Relaxed structures from a DFT study of Li on Al's site next to Ti on Al's site in AlN (P63mc)

They can include metastable forms, forms that only their symmetry keeps from distorting, and reference structures, such as a clean host or a free molecule. Many lattices were held, and may come from another functional. Learned potentials proposed many of the starting structures, and made any amorphous part.

A supercell with the defect (78 Al, 1 Li, 80 N and 1 Ti atoms, charge +1, net moment 2 μB), relaxed in HSE06:
160
Lattice="-12.4285 0 0 6.2142 -5.3817 9.9579 -1.5536 13.4542 0" pbc="T T T"
Al -12.443 1.8 0.001
Al -6.158 1.83 0.023
Al -3.099 1.796 0.008
Al -10.885 4.497 0
Al -7.778 4.493 0.009
Al -4.653 4.496 0.01
Al -1.556 4.484 0
Al -12.434 7.17 0
Al -9.322 7.172 0.002
Al -6.212 7.173 0.006
Al -3.106 7.177 0.007
Al -10.876 9.834 0.006
Al -7.757 9.851 0.005
Al -4.657 9.863 0.003
Al -1.559 9.865 0.006
Al -9.296 12.505 0.017
Al -6.207 12.546 0.014
Al -12.45 12.573 0.006
Al -3.113 12.558 0.001
N -10.87 -0.896 1.893
N -7.766 -0.903 1.902
N -4.66 -0.899 1.905
N -1.555 -0.895 1.895
N -9.326 1.797 1.9
N -6.211 1.795 1.909
N -3.109 1.792 1.903
N -0.003 1.793 1.898
N -10.877 4.486 1.9
N -7.769 4.486 1.905
N -4.661 4.484 1.911
N -1.555 4.482 1.899
N -9.323 7.177 1.9
N -6.214 7.175 1.909
N -3.108 7.175 1.912
N 0 7.173 1.897
N -10.872 9.868 1.893
N -7.767 9.866 1.9
N -4.658 9.867 1.901
N -1.554 9.867 1.909
Al -10.88 0.899 2.491
Al -7.772 0.898 2.49
Al -4.654 0.891 2.501
Al -1.553 0.897 2.492
Al -9.325 3.595 2.491
Al -6.219 3.595 2.496
Al -3.103 3.586 2.49
Al 0 3.588 2.489
Al -10.875 6.278 2.489
Al -7.772 6.281 2.488
Al -4.662 6.28 2.493
Al -1.55 6.274 2.486
Al -9.317 8.969 2.491
Al -6.211 8.975 2.49
Al -3.113 8.97 2.495
Al 0.004 8.964 2.477
Al -10.88 11.658 2.494
Al -7.759 11.655 2.501
Al -4.657 11.659 2.496
Al -1.556 11.669 2.477
N -9.324 -1.794 4.389
N -6.216 -1.79 4.394
N -3.105 -1.786 4.388
N 0 -1.779 4.372
N -7.77 0.896 4.386
N -4.662 0.9 4.393
N -1.553 0.9 4.39
N 1.555 0.899 4.387
N -9.32 3.587 4.389
N -6.219 3.585 4.393
N -3.103 3.586 4.391
N 0.004 3.585 4.388
N -7.774 6.279 4.39
N -4.668 6.278 4.408
N -1.545 6.273 4.384
N 1.555 6.276 4.389
N -9.322 8.971 4.389
N -6.216 8.978 4.385
N -3.108 8.97 4.41
N 0.009 8.964 4.374
Al -4.66 4.468 4.949
Al -6.231 7.192 4.943
Al -1.545 9.876 4.897
Al -7.769 -0.897 4.982
Al -4.659 -0.896 4.987
Al -1.557 -0.893 4.977
Al 1.554 -0.892 4.974
Al -9.321 1.794 4.978
Al -6.218 1.788 4.98
Al -3.106 1.79 4.979
Al 0.001 1.793 4.978
Al -7.772 4.485 4.977
Al -1.546 4.479 4.978
Al 1.554 4.481 4.976
Al -9.326 7.177 4.975
Al -3.092 7.168 4.963
Al 0.004 7.171 4.97
Al -7.769 9.871 4.981
Al -4.666 9.88 5.015
Al 1.555 9.866 4.972
N 0.204 -3.468 6.801
N -6.24 -3.579 6.879
N 3.106 -3.588 6.875
N -3.185 -3.525 6.876
N -7.777 -0.897 6.88
N -4.673 -0.876 6.883
N -1.558 -0.887 6.88
N 1.559 -0.887 6.877
N -6.224 1.79 6.88
N -3.107 1.788 6.879
N 0.005 1.785 6.88
N 3.109 1.795 6.878
N -4.665 4.438 6.872
N -7.769 4.487 6.88
N -1.534 4.458 6.879
N 1.559 4.477 6.878
N -3.078 7.057 6.853
N -9.33 7.176 6.878
N -6.249 7.203 6.864
N 0.007 7.162 6.876
Li -3.164 8.929 7.306
Ti -4.65 6.284 7.421
Al -6.218 -1.784 7.466
Al -3.119 -1.789 7.466
Al 3.105 -1.793 7.471
Al -0.006 -1.718 7.491
Al -7.774 0.891 7.471
Al -4.666 0.902 7.47
Al -1.554 0.902 7.47
Al 1.56 0.907 7.472
Al -6.242 3.563 7.475
Al -3.079 3.563 7.469
Al 0.015 3.572 7.47
Al 3.107 3.584 7.47
Al -1.522 6.243 7.471
Al -7.797 6.274 7.472
Al 1.559 6.263 7.468
Al 0.054 8.923 7.495
Al -6.218 9.021 7.467
Al 3.109 8.967 7.47
N -4.676 -4.482 9.368
N 1.558 -4.493 9.375
N 4.655 -4.486 9.368
N -6.218 -1.791 9.369
N -3.115 -1.774 9.374
N 0 -1.782 9.376
N 3.102 -1.796 9.372
N -4.664 0.907 9.37
N -1.552 0.9 9.372
N 1.556 0.899 9.374
N 4.656 0.897 9.372
N -6.22 3.588 9.37
N -3.104 3.588 9.366
N 0.007 3.582 9.372
N 3.11 3.588 9.371
N -7.769 6.279 9.368
N -4.66 6.274 9.364
N -1.541 6.265 9.369
N 1.554 6.275 9.367
N -1.554 -4.478 9.588
Al -3.163 -3.548 9.957

A supercell with the defect (78 Al, 1 Li, 80 N and 1 Ti atoms, charge +1), relaxed in HSE06:
160
Lattice="-12.4285 0 0 6.2142 -5.3817 9.9579 -1.5536 13.4542 0" pbc="T T T"
Al -6.156 1.833 0.023
Al -3.099 1.797 0.006
Al -7.779 4.495 0.007
Al -4.653 4.498 0.008
Al -9.323 7.174 0
Al -6.213 7.175 0.004
Al -3.107 7.179 0.005
Al -10.877 9.836 0.003
Al -7.758 9.853 0.002
Al -4.658 9.865 0.001
Al -1.56 9.867 0.005
Al -9.296 12.505 0.015
Al -6.207 12.548 0.011
Al -12.451 12.575 0.003
N -10.871 -0.895 1.891
N -7.766 -0.901 1.9
N -4.661 -0.897 1.902
N -1.556 -0.893 1.893
N -9.325 1.798 1.895
N -6.211 1.797 1.908
N -3.11 1.794 1.9
N -0.003 1.795 1.896
N -10.878 4.487 1.897
N -7.769 4.488 1.902
N -4.662 4.486 1.909
N -1.555 4.484 1.897
N -9.324 7.179 1.897
N -6.215 7.177 1.906
N -3.109 7.178 1.91
N -0.001 7.175 1.894
N -10.873 9.87 1.891
N -7.768 9.868 1.897
N -4.659 9.869 1.899
N -1.556 9.869 1.907
Al -10.881 0.901 2.487
Al -7.772 0.9 2.488
Al -4.654 0.893 2.499
Al -1.554 0.899 2.49
Al -9.325 3.597 2.488
Al -6.22 3.597 2.494
Al -3.104 3.588 2.488
Al -0.001 3.589 2.486
Al -10.876 6.28 2.486
Al -7.773 6.283 2.486
Al -4.663 6.282 2.491
Al -1.551 6.276 2.483
Al -9.318 8.97 2.489
Al -6.212 8.976 2.488
Al -3.114 8.972 2.494
Al 0.003 8.965 2.474
Al -10.88 11.659 2.491
Al -7.759 11.657 2.498
Al -4.658 11.661 2.494
Al -1.557 11.671 2.476
N -9.324 -1.792 4.387
N -6.217 -1.789 4.391
N -3.106 -1.784 4.385
N 0 -1.777 4.371
N -7.771 0.898 4.384
N -4.663 0.902 4.391
N -1.553 0.901 4.388
N 1.555 0.9 4.384
N -9.321 3.588 4.386
N -6.22 3.587 4.391
N -3.104 3.588 4.389
N 0.003 3.586 4.385
N -7.775 6.28 4.387
N -4.669 6.28 4.406
N -1.546 6.275 4.382
N 1.554 6.278 4.386
N -9.323 8.972 4.386
N -6.218 8.979 4.382
N -3.109 8.972 4.41
N 0.008 8.966 4.372
Al -4.66 4.47 4.947
Al -6.232 7.193 4.94
Al -1.546 9.877 4.894
Al -7.77 -0.895 4.979
Al -4.66 -0.895 4.986
Al -1.558 -0.891 4.975
Al 1.553 -0.89 4.972
Al -9.322 1.796 4.976
Al -6.219 1.79 4.978
Al -3.107 1.791 4.977
Al 0 1.794 4.976
Al -7.773 4.487 4.974
Al -1.546 4.48 4.975
Al 1.553 4.483 4.973
Al -9.327 7.179 4.972
Al -3.094 7.17 4.961
Al 0.003 7.173 4.967
Al -7.771 9.872 4.979
Al -4.671 9.882 5.016
Al 1.555 9.868 4.969
N 0.206 -3.466 6.8
N -6.242 -3.577 6.876
N 3.106 -3.586 6.872
N -3.187 -3.525 6.872
N -7.778 -0.895 6.878
N -4.675 -0.873 6.881
N -1.56 -0.886 6.878
N 1.558 -0.886 6.874
N -6.225 1.792 6.878
N -3.108 1.79 6.876
N 0.003 1.787 6.878
N 3.108 1.796 6.876
N -4.666 4.44 6.87
N -7.77 4.489 6.877
N -1.535 4.46 6.877
N 1.558 4.479 6.876
N -3.079 7.062 6.852
N -9.331 7.178 6.875
N -6.251 7.204 6.861
N 0.007 7.165 6.873
Li -3.173 8.944 7.289
Ti -4.65 6.288 7.419
Al -6.219 -1.783 7.463
Al -3.122 -1.79 7.462
Al 3.105 -1.791 7.469
Al -0.008 -1.715 7.49
Al -7.775 0.894 7.469
Al -4.667 0.904 7.467
Al -1.556 0.903 7.468
Al 1.559 0.909 7.47
Al -6.243 3.566 7.473
Al -3.08 3.566 7.467
Al 0.013 3.574 7.468
Al 3.106 3.586 7.468
Al -1.523 6.246 7.468
Al -7.798 6.276 7.469
Al 1.558 6.265 7.466
Al 0.057 8.925 7.493
Al -6.219 9.025 7.461
Al 3.108 8.969 7.467
N -4.677 -4.481 9.364
N 1.558 -4.491 9.373
N 4.654 -4.485 9.365
N -6.219 -1.789 9.366
N -3.115 -1.772 9.371
N -0.001 -1.78 9.374
N 3.101 -1.794 9.37
N -4.665 0.909 9.367
N -1.553 0.902 9.37
N 1.555 0.901 9.371
N 4.655 0.899 9.37
N -6.221 3.59 9.369
N -3.105 3.59 9.363
N 0.006 3.584 9.369
N 3.109 3.589 9.369
N -7.77 6.28 9.366
N -4.661 6.277 9.362
N -1.541 6.267 9.366
N 1.553 6.277 9.365
N -1.551 -4.477 9.59
Al -6.229 -3.58 9.956
Al -3.165 -3.546 9.951
Al -4.671 -0.883 9.954
Al 4.658 -0.895 9.956
Al -6.22 1.79 9.956
Al 3.1 7.178 9.957
